| compound | space group | system | method | remark | result |
|---|---|---|---|---|---|
| Ba-alloyed rock-salt SrO containing 2 Ba in place of Sr per 16 formula units | - | one quasi-random cell, stress-free, space group Fmmm | HSE06 on r²SCAN+rVV10 geometries | not checked against measurements | calculated E_gap 4.44 eV |
| reorganized amorphous SiO2 surface with OH termination after HCl adsorption to a coverage of 0.7 nm⁻² | - | surface area of 1.45 nm² per cell | r²SCAN+rVV10 | a rebuilt layer, which a real surface needn't reach; one patch of a glass that a learned potential made | number of severed backbonds in the slab cell 2 |
| unpassivated germanium (100) in the p(2×2) tilted-dimer structure | - | Mg atom (bonded to 7 C, and to Ge of the surface) of intact adsorbed MgCp2, at a coverage of 0.78/nm² | r²SCAN on r²SCAN+rVV10 geometries | partly dissociated, with a bond stretched by over 18% | Bader effective charge of magnesium in the ground state 1.59 e; final-state Bader charge of Mg, including the core-hole charge 1.68 e; screening electrons gained by the adsorbate with the core hole (Bader count, which overstates charge transfer) 0.56 |
| amorphous In-Ga-Zn oxide (In:Ga:Zn = 1:1:4) | - | O atom (bonded to 1 Ga and 2 Zn; to 1 Ga and 3 Zn without the defect; 2.70 Å from the defect) at an O vacancy holding one H (charge +1; as H on metal; the missing O was bonded to 2 Ga and 2 Zn; nearest metals Ga at 1.8 Å, Ga at 1.9 Å, Zn at 2.5 Å, Zn at 2.7 Å and Zn at 3.3 Å) | HSE06 on r²SCAN geometries | such values missed their lab check; a learned potential made the glass; includes a lasting rearrangement of the glass | nuclear quadrupole coupling constant C_Q of ¹⁷O 4.69 MHz |
| SiO2 on the polar planes of SiC (4H polytype) | - | Si atom (bonded to 3 C at 1.82 to 1.83 Å; 2.1 Å from the defect's centre; 6.1 Å into the 4H-SiC from the interface at the C face (000-1) of 4H-SiC) at a C vacancy (charge +2; 6.4 Å into the 4H-SiC from the interface at the Si face (0001) of 4H-SiC) in a stack | PBEsol ΔSCF on HSE06 geometries | atoms' shifts narrowly missed their lab check; one small model of the interface; the frozen core made Si's shifts 12% too large in test molecules | ΔBE(Si 2p) vs. the interior average of defect-free 4H-SiC 1.00 eV; initial-state (IS) core-level shift ΔEIS of Si 2p, with the mean binding energy inside defect-free 4H-SiC taken as zero 1.44 eV; core-hole relaxation contribution to the Si 2p chemical shift vs. the defect-free 4H-SiC interior average -0.44 eV |
| oxygen-deficient La-doped rutile TiO2 (2 Ti-site La and 1 O vacancy in 8 f.u.) | - | most stable candidate in the search, (110) layer of P1 symmetry locked in plane to the SnO2 lattice | r²SCAN+rVV10 | not checked against measurements; the rutile cell is probably only metastable; the rutile cell is partly reconstructed; for one orientation of the dopants; the film keeps a shear from its dopants' order | strain applied to the film plane via the basal-plane lattice parameter (tension positive) -4.84 %; in-plane film strain due to the mismatch in c (positive if tensile) 3.64 % |
| sapphire (aluminium oxide) | - | Ru(Al), charge 0, spin 1/2, about C3 symmetry, nucleus: Al with 6 O at 1.84 to 2.02 Å, 2.67 Å from the atom with the most spin | r²SCAN on HSE06 geometries | the isotropic part lacks core polarization | a_iso(²⁷Al) 2.29 MHz; ²⁷Al anisotropic hyperfine constant b (A∥ = a + 2b) 0.86 MHz |
| Mo(110)/wz-Al0.67Sc0.33N(0001)/Mo(110) heterostructure under short-circuit conditions | - | 8 cation planes thick, ordered alloy with zigzag chains of the rarer cation, bcc Mo strained to fit the film, single domain, with In in place of all the outermost cations at its top interface, polarized away from the top interface | PBEsol with a finer k-mesh on r²SCAN+rVV10 geometries | the same calculation in HSE06 missed its lab check; an interface reacted | electron barrier height for polarization directed away from the interface 1.19 eV; conduction-band offset from the electrode Fermi level (P toward the interface) 1.09 eV; depth of the valence-band maximum below the electrode Fermi level (P away from the interface) 1.52 eV; p-type Schottky barrier with polarisation pointing towards the interface 1.62 eV |
| transition structure for formation of MoO(CH3)Cl3 and Ga(CH3)2Cl via gas-phase ligand exchange of MoOCl4 with Ga(CH3)3 | - | on the S = 0 spin surface | ωB97X-D3(BJ) | - | imaginary-mode wavenumber (magnitude) 93 cm-1; net charge of the first reactant fragment from Hirshfeld population analysis -0.04 e |
| reactant complex of the gas-phase abstraction Ru(Me-amd)2(CO)2 + OH → Ru(CH3NC(CH3)NCH2)(Me-amd)(CO)2 + H2O | - | doublet; Me-amd: N,N'-dimethylacetamidinate | PBE0-D3(BJ)//ωB97X-D3(BJ) | not checked against measurements | H − H(separated reactants) at 298 K -36.1 kJ/mol |
| hydroxylated m-ZrO2(-111) surface at a bridging OH coverage of 4.5 nm⁻² | - | band of the Zr-O stretch of O bonded to Mo and three Zr (mixed with the Mo-O stretch of O bonded to Mo and three Zr; Zr-O stretch of O bonded to Mo and Zr; one mode per cell) at the reacting site after the step O-H* + MoO2Cl2 → O-MoO2Cl* + HCl, in-plane cell area of 1.3 nm² | r²SCAN+rVV10 | the product may have lower forms | average length of the stretching bonds 2.208 Å; axial component of the bond's Cartesian interatomic force constant 2.7 eV/Å² |
| amorphous ternary oxide containing gallium and zinc in a mole ratio of 5 to 1 | - | metal with the most spin at an O vacancy (charge +1) | LAK on r²SCAN geometries | not checked against measurements; a learned potential made the glass; the isotropic part lacks core polarization; such forms are almost never the stable ones; some sites may ionize in a larger cell; some sites aren't minima in HSE06 | average ⁶⁹Ga A_iso over 32 sites where that is Ga 2402 MHz; lowest ⁶⁹Ga Fermi-contact hyperfine coupling across 32 sites where that is Ga 661 MHz; max. A_iso(⁶⁹Ga) of 32 sites where that is Ga 4417 MHz; A_iso of ⁶⁹Ga, 1σ scatter over 32 sites where that is Ga 1036 MHz; isotropic ⁶⁹Ga hyperfine coupling (mean over the 25 sites where it's bonded to 3 O) 2514 MHz |
| Si2H6* on bixbyite In2O3(111) fluorinated with 3.4 bridging F per nm² | - | non-dissociative adsorption, θ = 0.56 nm⁻² | r²SCAN+rVV10 | at best metastable, as a reacted form is lower in r2SCAN+rVV10; a bond of the surface opens | deformation energy of the surface 0.62 eV; adsorbate deformation energy 0.75 eV; interaction term of the adsorption energy, with adsorbate and surface in their deformed geometries -2.15 eV; dispersion component of the adsorption energy from the nonlocal correlation functional -0.34 eV |
| diamond cubic Si | Fd-3m | interstitial Cu, charge 0, spin 1/2, about Td symmetry, nucleus: Si with 4 Si at 2.36 Å, 7.09 Å from the atom with the most spin, mean of 4 alike | r²SCAN on HSE06 geometries | probably depends on the cell's size; rough, as it's sensitive to the k-mesh; the isotropic part lacks core polarization | ²⁹Si Fermi contact term -6.23 MHz; b(²⁹Si) (A∥ = a + 2b) -0.08 MHz |
| amorphous In-Zn oxide (In:Zn = 5:1) | - | O atom (bonded to 3 In; 3.28 Å from the defect) at an O vacancy holding one H (charge +1; as H on metal; the missing O was bonded to 4 In; nearest metals In at 2.0 Å, In at 2.4 Å, In at 2.5 Å, In at 2.7 Å and Zn at 3.1 Å) | r2SCAN meta-GGA | not checked against measurements; a learned potential made the glass; without the cell's charged background, about 0.2 eV higher per unit of positive charge; with the core hole its sign may differ | initial-state O 1s binding energy relative to the average for oxygen in the defect-free film -0.04 eV; initial-state O 1s core-level binding energy shift relative to the same atom in the defect-free structure -0.01 eV |
| reaction Ru(EtCp)(dmpd)* → Ru(dmpd)* + (EtCp)* on Ru(0001) precovered with 1.3 dmpd per nm² | - | 1.59 nm² cell, dmpd: 2,4-dimethylpentadienyl | optB88-vdW//rev-vdW-DF2 | the same calculation in rev-vdW-DF2 missed its lab check on clean surfaces' barriers; the path may rise further; a lower path may have been missed; only an estimate, as no saddle converged | barrier height from the adsorbed reactant to the transition state 1.98 eV; Ea,app (from the gas-phase reactant) 0.62 eV |